Calculated properties

Al$_2$MgO$_6$Si in No. 148
functional: RPA@r2SCAN
formation energy: -3.11 eV per atom